Q: What does HISS give for an O vacancy with added Cl near the interface of amorphous Al<sub>2</sub>O<sub>3</sub> on monolayer MoS<sub>2</sub> (z = 1.5 Å into amorphous Al<sub>2</sub>O<sub>3</sub>, with z = 0 at interface 1) (remark: one site in one model; shallow levels aren't counted)?
A: The energetically favored charge state across the whole bandgap of monolayer (ML) MoS<sub>2</sub> is 1 e.